Simulation summary

| crystal | symmetry | theory | remark | formation energy referenced to the R3m phases of InSbTe3 and InSbSe3 [meV atom⁻¹] |
|---|---|---|---|---|
| In2Sb2Te3Se3 | Pm | LDA | doubtful: it includes the strain energy of another functional's geometry | 17.86 |